r²SCAN+rVV10 predicts that the etch step F2(g) → F (on a further Ge) + F (on a further Ge), with the surface's Ge-H parted, and Ge-H and H-F formed (the first reaction of F2 near the Ge-Ge back bond of (*Ge)GeF3; once the site has reacted with 2 HF) on H-terminated Ge(111) (one H per surface Ge atom) (1.25 nm² cell) (remark: not checked against measurements) has an energy of adsorption before reaction (negative = favourable) of -0.10 eV and a product energy relative to the separated reactants of -4.92 eV.

rev-vdW-DF2//r²SCAN+rVV10 gives the reaction Si-H* + AlCl3 → Si-Cl* + AlHCl2 (ligand's swap with surface hydrogen) on H-saturated Si(100)-2×1 (two H per dimer, one on each Si) (1.18 nm² cell) (remark: not checked against measurements) a pre-reaction adsorption energy (negative = energetically favorable) of -0.74 eV, an energy of reaction ΔE_r (reactants and products both separated) of 0.48 eV, an energy change on going from infinitely separated reactants to surface-bound products, before any desorb of -0.30 eV and a ΔE for desorption of the volatile product of 0.78 eV.

r²SCAN+rVV10 gives the reaction Mg-O-H* + LaCp3 → Mg-O-La(C5H5)2* + CpH (next cycle's ligand exchange; following O-H* + MgCp2 → O-Mg(C5H5)* + CpH and then O-Mg(C5H5)* + H2O → O-Mg(OH)* + CpH; the grafted Mg is bonded to two O and one OH of the surface) on α-cristobalite SiO2(101) with 4.9 single silanols per nm² (1.63 nm² cell) (remark: not checked against measurements; the reference surface relaxed to a lower form; the starting fragment isn't quite the equation's) a pre-reaction adsorption energy (negative = energetically favorable) of -1.46 eV, an energy of reaction ΔE_r (reactants and products both separated) of -1.08 eV, an energy change on going from infinitely separated reactants to surface-bound products, before any desorb of -1.47 eV and a ΔE for desorption of the volatile product of 0.39 eV.

r²SCAN+rVV10 gives the etch step (*N)2(*NH)SiF + HCl(g) → (*N)(*NH)SiClF + *NH (HCl breaking the Si-N back bond (to *N)) on β-Si3N4(0001) with 6.0 F and 6.0 NH per nm² (1.50 nm² cell) (remark: not checked against measurements) an energy of adsorption before reaction (negative = favourable) of -0.27 eV, a product energy relative to the separated reactants of 1.35 eV and a reaction energy from separated reactants to product at the most favorable site found of 0.52 eV.